We ran DFT-LDA on the (100) surface plane of ordered PdSn₀.₅Ge₀.₅ (No. 31) (slab thickness = 3.6 Å) and found that its avg. NN distance rNN is 2.467 Å, its distance between the top and bottom atomic planes of the slab is 3.002 Å and its minimum atomic pair distance r_min is 2.409 Å.